Relaxed structures from a DFT study of these cases:
- HfCl4 adsorbed on a full inhibitor layer of butanethiol (bound by BuSH → C4H9S* + ½ H2; 5.7 per nm²) on Ru(0001), with a quarter layer of O in hcp hollows (2×2)
- the reaction HfCl4 → HfCl3* + Cl* at a full inhibitor layer of butanethiol (bound by BuSH → C4H9S* + ½ H2; 5.7 per nm²) on Ru(0001), with a quarter layer of O in hcp hollows (2×2)
- the reaction [C4H9S]* + HfCl4 → Cl* + [C4H9S]HfCl3 at a full inhibitor layer of butanethiol (bound by BuSH → C4H9S* + ½ H2; 5.7 per nm²) on Ru(0001), with a quarter layer of O in hcp hollows (2×2)
- HfCl4 adsorbed on a full inhibitor layer of butanethiol (bound by BuSH → C4H9S* + ½ H2; 5.7 per nm²), less one molecule per cell, on Ru(0001), with a quarter layer of O in hcp hollows (2×2)
- the reaction HfCl4 → HfCl3* + Cl* at a full inhibitor layer of butanethiol (bound by BuSH → C4H9S* + ½ H2; 5.7 per nm²), less one molecule per cell, on Ru(0001), with a quarter layer of O in hcp hollows (2×2)
- the reaction [C4H9S]* + HfCl4 → Cl* + [C4H9S]HfCl3* at a full inhibitor layer of butanethiol (bound by BuSH → C4H9S* + ½ H2; 5.7 per nm²), less one molecule per cell, on Ru(0001), with a quarter layer of O in hcp hollows (2×2)

They can include metastable forms and reference structures, such as a clean host or a free molecule. Learned potentials proposed many of the starting structures, and made any amorphous part.

A slab (C36H81O7Ru112S9), relaxed in r2SCAN+rVV10 with the first 56 atoms held:
245
Lattice="14.2712 0 0 -7.1356 12.3592 0 0 0 27.5" pbc="T T F"
Ru 4.077 0.589 6
Ru 11.213 0.589 6
Ru -0.51 1.471 6
Ru 6.626 1.471 6
Ru 2.039 2.354 6
Ru 9.174 2.354 6
Ru 4.587 3.237 6
Ru 11.723 3.237 6
Ru 0 4.12 6
Ru 7.136 4.12 6
Ru 2.548 5.003 6
Ru 9.684 5.003 6
Ru -2.039 5.885 6
Ru 5.097 5.885 6
Ru 0.51 6.768 6
Ru 7.645 6.768 6
Ru -4.078 7.651 6
Ru 3.058 7.651 6
Ru -1.529 8.534 6
Ru 5.607 8.534 6
Ru 1.019 9.417 6
Ru 8.155 9.417 6
Ru -3.568 10.299 6
Ru 3.568 10.299 6
Ru -1.019 11.182 6
Ru 6.116 11.182 6
Ru -5.606 12.065 6
Ru 1.529 12.065 6
Ru 5.606 0.294 8.126
Ru 12.742 0.294 8.126
Ru 1.019 1.177 8.126
Ru 8.155 1.177 8.126
Ru 3.568 2.06 8.126
Ru 10.703 2.06 8.126
Ru -1.019 2.943 8.126
Ru 6.116 2.943 8.126
Ru 1.529 3.826 8.126
Ru 8.665 3.826 8.126
Ru 4.078 4.708 8.126
Ru 11.213 4.708 8.126
Ru -0.51 5.591 8.126
Ru 6.626 5.591 8.126
Ru 2.039 6.474 8.126
Ru 9.174 6.474 8.126
Ru -2.549 7.357 8.126
Ru 4.587 7.357 8.126
Ru 0 8.239 8.126
Ru 7.136 8.239 8.126
Ru -4.587 9.122 8.126
Ru 2.548 9.122 8.126
Ru -2.039 10.005 8.126
Ru 5.097 10.005 8.126
Ru 0.51 10.888 8.126
Ru 7.645 10.888 8.126
Ru -4.077 11.771 8.126
Ru 3.058 11.771 8.126
Ru 4.105 0.585 10.224
Ru 11.232 0.601 10.239
Ru 9.161 2.346 10.24
Ru 11.736 3.221 10.236
Ru -0.005 4.134 10.234
Ru 2.556 4.985 10.241
Ru 5.107 5.867 10.235
Ru 0.484 6.791 10.238
Ru 3.063 7.649 10.22
Ru -1.524 8.511 10.237
Ru 5.585 8.539 10.244
Ru -3.585 10.323 10.236
Ru 3.58 10.29 10.207
Ru -0.995 11.208 10.233
Ru 6.118 11.187 10.224
Ru 1.514 12.086 10.221
Ru -0.532 1.479 10.261
Ru 6.664 1.458 10.273
Ru 2.058 2.367 10.284
Ru 4.57 3.226 10.259
Ru 7.161 4.128 10.252
Ru 9.662 5.017 10.255
Ru -2.035 5.925 10.265
Ru 7.648 6.74 10.254
Ru -4.066 7.643 10.257
Ru 0.994 9.41 10.274
Ru 8.142 9.446 10.255
Ru -5.59 12.053 10.291
Ru 3.018 11.775 12.239
Ru 5.677 0.24 12.328
Ru 1.004 1.188 12.323
Ru 10.766 2.081 12.307
Ru 6.143 2.929 12.32
Ru 8.67 3.904 12.344
Ru 4.04 4.685 12.308
Ru 11.2 4.703 12.293
Ru -0.518 5.663 12.325
Ru 1.997 6.522 12.28
Ru 7.127 8.212 12.284
Ru 2.654 9.125 12.273
Ru -4.603 9.184 12.297
Ru 5.01 9.928 12.341
Ru -1.998 9.988 12.257
Ru 0.478 10.93 12.311
Ru 12.68 0.322 12.409
Ru 3.569 2.122 12.417
Ru -1.071 2.877 12.375
Ru 1.638 3.833 12.393
Ru 6.652 5.529 12.361
Ru 9.061 6.416 12.445
Ru 4.535 7.458 12.362
Ru 7.699 10.873 12.42
Ru -4.108 11.707 12.385
Ru -2.464 7.281 12.451
Ru -0.001 8.25 12.63
Ru 8.096 1.157 12.748
O 4.162 0.532 13.511
O 0 4.187 13.456
O 5.006 5.846 13.507
O -4.095 7.728 13.462
O 6.039 11.079 13.528
O 9.397 2.532 13.608
O 4.063 8.846 13.766
S -0.548 1.449 14.17
S 7.503 7.031 14.224
S 1.875 11.863 14.183
S -2.34 5.604 14.313
S 1.482 7.507 14.31
S -1.433 9.158 14.314
S -5.099 10.749 14.264
S 6.612 2.039 14.429
S 2.612 2.998 14.361
H 7.849 4.012 15.169
H 9.739 5.901 15.225
H -0.838 11.325 15.245
H 0.567 5.491 15.287
H 1.813 0.498 15.42
H 10.308 1.098 15.415
H 3.469 5.049 15.374
H 4.622 3.711 15.477
H 3.855 11.817 15.492
C 10.075 0.046 15.605
H 12.209 2.664 15.562
C 7.639 3.035 15.61
H -0.439 3.37 15.57
C 3.572 3.986 15.592
C -3.539 6.128 15.613
C 0.657 6.524 15.629
H 9.049 8.216 15.646
C -0.756 10.297 15.605
C -0.997 2.435 15.666
H 8.588 2.507 15.703
H -0.347 6.935 15.743
H -3.43 7.212 15.69
C 7.99 7.972 15.737
H 7.413 8.897 15.683
H 0.299 10.052 15.728
C -4.821 11.921 15.67
H -3.743 12.107 15.663
H 2.52 6.416 16.684
H -2.597 10.313 16.722
H 0.393 1.425 16.939
C -0.669 1.687 16.941
C 2.993 3.58 16.943
H 1.922 3.818 16.947
H 6.249 3.988 16.945
H 10.912 4.377 16.872
H 8.099 6.168 16.903
C 1.474 6.65 16.905
H 1.721 8.778 16.857
C -1.542 10.065 16.884
C 2.26 12.171 16.937
H 8.451 0.369 16.976
H 13.043 0.745 16.977
H 3.056 2.489 17.033
C 6.944 3.145 16.958
C 10.964 5.469 16.961
H 6.577 7.023 17.047
C 7.662 7.17 16.982
H -4.932 10.274 17.042
H 1.999 11.112 17.028
H -6.395 11.236 16.963
C -5.301 11.303 16.968
H 6.341 2.245 17.14
H -1.522 8.996 17.123
H -1.177 5.362 17.244
H -1.856 6.956 17.477
H 10.113 5.76 17.59
H 1.13 5.886 17.616
C 1.41 8.013 17.577
C -2.03 5.892 17.675
H 0.371 8.233 17.845
H -1.162 11.923 17.912
H 10.61 1.249 17.982
H 8.512 4.233 17.957
H 3.739 5.294 18.038
C 10.284 0.21 18.111
H 1.971 0.759 18.128
H 8.667 2.497 18.059
H 12.243 2.864 18.11
C 7.938 3.313 18.103
H -0.38 3.447 18.134
H 0.091 10.718 18.118
C -0.994 10.851 18.071
H 4.059 11.958 18.093
C -0.986 2.534 18.167
C 3.652 4.211 18.167
C 8.17 7.857 18.246
H 9.253 8.015 18.157
C -4.832 12.078 18.196
H -3.737 12.114 18.198
H 4.668 3.828 18.268
H 7.726 8.854 18.315
H 3.343 7.942 18.552
C 2.291 8.084 18.815
C -2.094 5.676 19.181
H 2.201 9.047 19.321
C 2.871 3.9 19.439
H 1.855 4.305 19.386
H -2.338 4.64 19.429
C -1.608 10.401 19.389
H -2.697 10.478 19.368
C 9.583 0.05 19.454
H 8.668 0.646 19.493
H 12.922 0.902 19.548
C -0.747 1.811 19.484
C 7.269 3.331 19.471
H 8.36 6.09 19.49
C 7.869 7.065 19.51
H 2.023 7.305 19.535
H -6.431 11.44 19.511
C -5.339 11.458 19.491
H 0.301 1.524 19.589
H 6.69 2.417 19.633
H 2.786 2.82 19.588
H 6.582 4.176 19.564
H -2.865 6.31 19.627
H 6.794 6.889 19.612
H -1.359 9.355 19.59
H -4.992 10.427 19.595
H 2.167 11.368 19.626
H -1.143 5.917 19.662
H -1.247 10.999 20.229
H 10.224 0.364 20.28
H -1.003 2.445 20.336
H 8.002 3.41 20.276
H 3.354 4.323 20.322
H 8.208 7.591 20.404
H -4.997 12.015 20.366

A slab (C36Cl4H81HfO7Ru112S9), relaxed in r2SCAN+rVV10 with the first 56 atoms held:
250
Lattice="14.2712 0 0 -7.1356 12.3592 0 0 0 30" pbc="T T F"
Ru 4.077 0.589 6
Ru 11.213 0.589 6
Ru -0.51 1.471 6
Ru 6.626 1.471 6
Ru 2.039 2.354 6
Ru 9.174 2.354 6
Ru 4.587 3.237 6
Ru 11.723 3.237 6
Ru 0 4.12 6
Ru 7.136 4.12 6
Ru 2.548 5.003 6
Ru 9.684 5.003 6
Ru -2.039 5.885 6
Ru 5.097 5.885 6
Ru 0.51 6.768 6
Ru 7.645 6.768 6
Ru -4.078 7.651 6
Ru 3.058 7.651 6
Ru -1.529 8.534 6
Ru 5.607 8.534 6
Ru 1.019 9.417 6
Ru 8.155 9.417 6
Ru -3.568 10.299 6
Ru 3.568 10.299 6
Ru -1.019 11.182 6
Ru 6.116 11.182 6
Ru -5.606 12.065 6
Ru 1.529 12.065 6
Ru 5.606 0.294 8.126
Ru 12.742 0.294 8.126
Ru 1.019 1.177 8.126
Ru 8.155 1.177 8.126
Ru 3.568 2.06 8.126
Ru 10.703 2.06 8.126
Ru -1.019 2.943 8.126
Ru 6.116 2.943 8.126
Ru 1.529 3.826 8.126
Ru 8.665 3.826 8.126
Ru 4.078 4.708 8.126
Ru 11.213 4.708 8.126
Ru -0.51 5.591 8.126
Ru 6.626 5.591 8.126
Ru 2.039 6.474 8.126
Ru 9.174 6.474 8.126
Ru -2.549 7.357 8.126
Ru 4.587 7.357 8.126
Ru 0 8.239 8.126
Ru 7.136 8.239 8.126
Ru -4.587 9.122 8.126
Ru 2.548 9.122 8.126
Ru -2.039 10.005 8.126
Ru 5.097 10.005 8.126
Ru 0.51 10.888 8.126
Ru 7.645 10.888 8.126
Ru -4.077 11.771 8.126
Ru 3.058 11.771 8.126
Ru 4.097 0.589 10.221
Ru 11.222 0.605 10.239
Ru -0.023 4.119 10.239
Ru 5.103 5.885 10.247
Ru 0.483 6.773 10.234
Ru 3.06 7.652 10.24
Ru -1.511 8.507 10.242
Ru -3.602 10.309 10.229
Ru 3.573 10.282 10.216
Ru -0.993 11.214 10.221
Ru 6.107 11.173 10.249
Ru 1.517 12.087 10.225
Ru -0.537 1.481 10.258
Ru 6.655 1.459 10.254
Ru 9.166 2.33 10.264
Ru 2.047 2.351 10.26
Ru 11.733 3.233 10.251
Ru 4.566 3.253 10.269
Ru 7.148 4.13 10.255
Ru 2.562 4.994 10.272
Ru 9.679 5.004 10.263
Ru -2.016 5.896 10.27
Ru 7.647 6.749 10.276
Ru -4.077 7.642 10.264
Ru 5.601 8.533 10.262
Ru 1 9.404 10.292
Ru 8.148 9.42 10.274
Ru -5.601 12.044 10.26
Ru -2.025 10.034 12.23
Ru 3.023 11.758 12.249
Ru 5.669 0.242 12.32
Ru 0.991 1.177 12.301
Ru 10.773 2.044 12.317
Ru 6.14 2.911 12.3
Ru 1.582 3.824 12.345
Ru 8.661 3.876 12.346
Ru 6.669 5.566 12.349
Ru 2.039 6.515 12.295
Ru -2.51 7.324 12.328
Ru 4.549 7.426 12.333
Ru 2.603 9.119 12.276
Ru -4.585 9.17 12.344
Ru 5.01 9.921 12.32
Ru 0.478 10.918 12.293
Ru -4.126 11.704 12.331
Ru 12.669 0.321 12.368
Ru 3.56 2.101 12.366
Ru -1.081 2.836 12.407
Ru 4.026 4.654 12.388
Ru 11.252 4.705 12.365
Ru -0.535 5.715 12.408
Ru 9.132 6.407 12.359
Ru 7.156 8.234 12.366
Ru 7.712 10.885 12.387
Ru -0.064 8.34 12.566
Ru 8.096 1.099 12.691
O -0.03 4.126 13.448
O 4.089 0.53 13.455
O 5.077 5.915 13.501
O -4.072 7.627 13.498
O 6.03 11.098 13.472
O 9.321 2.44 13.558
O 4.088 8.808 13.96
S 0.649 6.834 14.093
S -0.37 1.404 14.194
S 3.032 3.498 14.192
S -5.086 10.773 14.217
S 1.93 11.893 14.224
S 6.484 1.819 14.307
Cl 8.087 5.229 14.296
S -1.472 9.236 14.278
S 11.517 4.294 14.638
S 7.012 8.365 14.761
H 2.163 0.601 15.2
H 10.342 6.278 15.317
H -0.779 11.319 15.306
H 10.063 1.41 15.366
H -0.176 3.382 15.486
C -4.63 11.983 15.543
H -3.537 11.996 15.543
H 3.916 12.305 15.469
C 10.041 0.34 15.588
H -1.093 7.022 15.648
H 9.233 8.68 15.568
C -0.74 10.273 15.621
C -0.055 2.333 15.749
H 4.775 4.214 15.665
H 3.373 5.279 15.727
H 8.705 7.016 15.74
H 0.308 9.985 15.718
C 7.204 2.533 15.844
H 7.074 3.614 15.798
C 3.688 4.236 15.761
C -0.023 6.904 15.809
Hf 4.744 8.705 15.799
H 8.273 2.323 15.855
C 10.876 5.501 15.855
C 8.413 8.046 15.911
H 0.996 2.129 15.96
H 1.128 5.121 16.119
H 0.386 7.82 16.227
H -2.528 5.981 16.317
H 9.744 3.826 16.647
C 0.348 5.685 16.636
H 12.3 2.212 16.699
H -0.521 5.022 16.681
Cl 2.494 8.862 16.664
H -6.306 11.568 16.818
C 9.457 -0.001 16.941
C -0.943 1.891 16.896
H 3.418 2.432 16.881
C -1.521 10.018 16.906
H -2.469 10.567 16.878
C -5.213 11.546 16.864
H 8.413 0.314 16.989
H 13.316 0.799 16.952
H 6.498 0.856 17
C 6.47 1.95 17.038
H 5.412 2.218 16.982
H 2.076 3.546 16.993
C 3.167 3.493 16.976
C 10.043 4.83 16.963
H -1.797 8.958 16.968
H -4.933 10.508 17.045
Cl 5.417 10.63 16.997
H 9.109 5.385 17.115
Cl 5.11 6.771 17.129
H 2.327 11.276 17.074
C 8.138 8.248 17.393
H 7.653 9.207 17.585
H 7.45 7.479 17.744
H 11.301 0.395 17.943
H 2.11 1.076 17.855
H 10.009 7.288 17.854
C 2.417 0.043 18.022
H 3.515 0.054 18.032
H 10.179 1.73 18.002
C 0.825 6.045 18.041
H 1.703 6.691 17.959
H -4.201 9.019 18.011
C 10.248 0.638 18.074
H 11.689 4.125 18.144
H -0.374 11.43 18.064
C -0.441 2.454 18.227
H -0.475 3.547 18.205
C 9.433 8.149 18.201
H 0.17 9.781 18.21
C -0.731 10.4 18.155
H 0.614 2.193 18.34
H 8.138 2.219 18.346
C 7.071 2.446 18.347
C 3.699 4.039 18.301
H 4.789 3.963 18.319
C 10.809 4.761 18.281
H 6.999 3.54 18.385
H 3.48 5.105 18.363
H -0.684 7.574 18.372
H 1.155 5.133 18.543
H -3.074 5.76 18.503
C -0.24 6.722 18.892
H -1.047 6.027 19.136
H -6.345 11.845 19.338
C 9.792 0.147 19.44
C 13.069 1.948 19.446
H 12.028 2.271 19.432
H 9.695 3.239 19.376
C -1.554 10.252 19.427
H -2.415 10.926 19.42
C -5.254 11.914 19.36
H 13.073 0.856 19.488
H 3.262 2.251 19.468
C 3.1 3.329 19.509
C 9.993 4.283 19.473
H -1.936 9.233 19.532
H 2.811 11.427 19.52
H 8.73 0.342 19.605
H 6.511 0.745 19.57
C 6.417 1.833 19.576
H 5.353 2.067 19.616
H 2.022 3.492 19.572
H 9.08 4.874 19.581
H -4.866 10.921 19.594
C 9.162 8.022 19.693
H 0.178 7.094 19.829
H 8.586 7.119 19.907
H 8.578 8.869 20.061
H 2.159 0.224 20.177
H 10.349 0.627 20.247
H -4.183 7.975 20.27
H -0.96 10.478 20.315
H -0.749 2.321 20.367
H 3.544 3.698 20.436
H 10.562 4.377 20.401
H 6.875 2.202 20.496

A slab (C36Cl4H81HfO7Ru112S9), relaxed in r2SCAN+rVV10 with the first 56 atoms held:
250
Lattice="14.2712 0 0 -7.1356 12.3592 0 0 0 30" pbc="T T F"
Ru 4.077 0.589 6
Ru 11.213 0.589 6
Ru -0.51 1.471 6
Ru 6.626 1.471 6
Ru 2.039 2.354 6
Ru 9.174 2.354 6
Ru 4.587 3.237 6
Ru 11.723 3.237 6
Ru 0 4.12 6
Ru 7.136 4.12 6
Ru 2.548 5.003 6
Ru 9.684 5.003 6
Ru -2.039 5.885 6
Ru 5.097 5.885 6
Ru 0.51 6.768 6
Ru 7.645 6.768 6
Ru -4.078 7.651 6
Ru 3.058 7.651 6
Ru -1.529 8.534 6
Ru 5.607 8.534 6
Ru 1.019 9.417 6
Ru 8.155 9.417 6
Ru -3.568 10.299 6
Ru 3.568 10.299 6
Ru -1.019 11.182 6
Ru 6.116 11.182 6
Ru -5.606 12.065 6
Ru 1.529 12.065 6
Ru 5.606 0.294 8.126
Ru 12.742 0.294 8.126
Ru 1.019 1.177 8.126
Ru 8.155 1.177 8.126
Ru 3.568 2.06 8.126
Ru 10.703 2.06 8.126
Ru -1.019 2.943 8.126
Ru 6.116 2.943 8.126
Ru 1.529 3.826 8.126
Ru 8.665 3.826 8.126
Ru 4.078 4.708 8.126
Ru 11.213 4.708 8.126
Ru -0.51 5.591 8.126
Ru 6.626 5.591 8.126
Ru 2.039 6.474 8.126
Ru 9.174 6.474 8.126
Ru -2.549 7.357 8.126
Ru 4.587 7.357 8.126
Ru 0 8.239 8.126
Ru 7.136 8.239 8.126
Ru -4.587 9.122 8.126
Ru 2.548 9.122 8.126
Ru -2.039 10.005 8.126
Ru 5.097 10.005 8.126
Ru 0.51 10.888 8.126
Ru 7.645 10.888 8.126
Ru -4.077 11.771 8.126
Ru 3.058 11.771 8.126
Ru 4.091 0.587 10.216
Ru 11.232 0.602 10.225
Ru 9.159 2.331 10.246
Ru 11.751 3.219 10.232
Ru 9.663 5.015 10.229
Ru -1.994 5.908 10.242
Ru 0.488 6.778 10.232
Ru -4.071 7.652 10.243
Ru 3.066 7.657 10.234
Ru -1.51 8.515 10.235
Ru 3.572 10.283 10.216
Ru -0.996 11.21 10.224
Ru 1.51 12.085 10.225
Ru -0.535 1.486 10.264
Ru 6.655 1.457 10.263
Ru 2.047 2.353 10.253
Ru 4.57 3.245 10.27
Ru -0.028 4.112 10.27
Ru 7.141 4.126 10.255
Ru 2.569 4.991 10.262
Ru 5.106 5.89 10.259
Ru 7.656 6.756 10.27
Ru 5.599 8.539 10.264
Ru 0.997 9.402 10.289
Ru 8.16 9.422 10.284
Ru -3.603 10.309 10.251
Ru 6.107 11.182 10.263
Ru -5.603 12.049 10.269
Ru 11.239 4.697 12.242
Ru 3.006 11.767 12.247
Ru 5.667 0.232 12.319
Ru 0.974 1.208 12.315
Ru 10.751 2.014 12.281
Ru 6.145 2.898 12.319
Ru 1.578 3.833 12.335
Ru 8.66 3.896 12.322
Ru 6.682 5.565 12.347
Ru 9.157 6.416 12.341
Ru 2.043 6.518 12.276
Ru -2.499 7.321 12.306
Ru 4.546 7.43 12.336
Ru 2.593 9.125 12.273
Ru 4.995 9.932 12.325
Ru -2.014 10.02 12.254
Ru 0.467 10.921 12.286
Ru -4.141 11.723 12.349
Ru 12.645 0.347 12.366
Ru 3.558 2.102 12.373
Ru 4.021 4.647 12.378
Ru -0.535 5.723 12.427
Ru 7.139 8.229 12.351
Ru -4.58 9.185 12.403
Ru 7.688 10.891 12.389
Ru -0.057 8.329 12.595
Ru 8.077 1.076 12.742
Ru -1.15 2.868 12.676
O 4.106 0.535 13.472
O 9.298 2.455 13.518
O 0.055 4.179 13.52
O 5.083 5.897 13.485
O -4.027 7.607 13.499
O 6.018 11.129 13.478
O 4.011 8.881 13.983
S 0.765 6.835 14.111
S 3.079 3.463 14.183
S -5.051 10.665 14.224
S -0.225 1.367 14.305
S 11.539 3.88 14.348
Cl 8.303 5.313 14.294
S -1.425 9.242 14.337
S 2.09 12.012 14.321
S 6.516 1.884 14.391
S 6.863 8.097 14.7
H 10.913 1.32 14.877
H -2.36 6.102 15.186
H -0.877 11.403 15.268
C 10.504 0.461 15.406
H 9.138 7.759 15.383
H 0.469 10.281 15.434
H -3.16 11.563 15.402
H 2.574 0.274 15.476
H 8.415 2.879 15.51
H 5.022 3.968 15.473
C -0.609 10.379 15.549
H 4.149 12.057 15.454
H 0.782 3.164 15.586
H -1.027 5.018 15.622
C -2.112 5.106 15.563
C -4.228 11.602 15.62
C 7.35 2.833 15.734
H 6.956 3.847 15.666
C 3.958 4.001 15.699
C 0.01 2.421 15.8
H 3.68 5.047 15.81
Hf 4.734 8.916 15.794
H -0.945 2.93 15.915
C 0.588 7.255 15.895
C 8.241 8.095 15.904
H -0.489 7.377 16.017
H 1.072 8.228 15.99
H 8.363 9.138 16.18
H 9.546 1.819 16.745
H 2.206 6.091 16.711
C 10.011 0.835 16.789
H 3.934 2.134 16.754
H 10.411 5.049 16.821
Cl 2.779 9.879 16.843
H 2.469 3.081 16.932
C 3.559 3.155 16.89
C 11.477 4.802 16.894
H 0.632 5.323 16.874
H 7.928 6.206 16.908
C 1.154 6.285 16.912
Cl 6.12 10.483 16.945
H -0.394 0.714 17.029
H 1.294 1.16 16.982
C 0.284 1.57 17.022
H -4.225 10.007 17.043
C -1.035 10.049 16.972
C -4.578 11.041 16.977
H 9.253 0.123 17.121
C 7.063 2.267 17.108
H 11.519 3.721 17.084
C 7.928 7.276 17.144
H -2.126 10.052 17.056
H -5.663 11.013 17.101
H 7.488 1.268 17.202
Cl 4.512 7.002 17.16
H -0.716 9.036 17.226
H 5.985 2.158 17.257
H 11.892 1.583 17.491
H 6.923 7.51 17.491
C 11.138 0.859 17.813
H 0.644 11.112 17.779
H -0.857 12.01 17.843
H 4.493 12.243 17.823
H -2.262 6.615 17.929
H 8.719 3.313 18
C -0.425 11.016 17.984
H -2.89 11.916 18.008
H 2.788 0.51 18.092
H 5.135 3.94 18.138
H 7.21 4.185 18.073
H -1.082 5.328 18.057
C -2.154 5.533 18.065
H 9.898 7.26 18.051
C -3.975 11.843 18.126
C 7.645 3.185 18.182
C 4.06 3.757 18.199
C 0.093 2.374 18.306
H -0.884 2.869 18.273
H 3.607 4.742 18.313
C 1.009 6.936 18.296
C 8.878 7.572 18.299
H 1.638 7.831 18.316
H 0.831 3.182 18.351
H -0.022 7.283 18.413
H 8.913 8.654 18.455
C 10.648 1.198 19.212
H 10.173 2.18 19.249
H 4.212 1.918 19.349
C 3.739 2.902 19.415
C -2.727 5.104 19.408
H 10.461 5.232 19.438
C -0.619 10.557 19.422
H 9.915 0.46 19.549
H 13.728 0.691 19.503
H 2.664 2.745 19.514
H 0.779 5.111 19.462
H 2.417 5.774 19.475
H 8.318 5.824 19.463
C 1.359 6.037 19.473
C -4.318 11.219 19.473
C 0.178 1.509 19.555
C 7.413 2.665 19.593
H 11.756 4.048 19.596
C 8.405 6.906 19.586
H -0.113 9.604 19.593
H -3.906 10.21 19.553
H -5.4 11.14 19.599
H 1.168 1.064 19.665
H 7.804 1.652 19.703
H -1.676 10.42 19.659
H 6.35 2.638 19.831
H 11.468 1.2 19.934
H 7.417 7.282 19.864
H -0.211 11.282 20.129
H -2.298 5.681 20.229
H 7.906 3.294 20.338
H 4.088 3.379 20.334
H -3.921 11.809 20.302
H 1.149 6.546 20.416
H 9.086 7.096 20.417
H -0.028 2.088 20.458
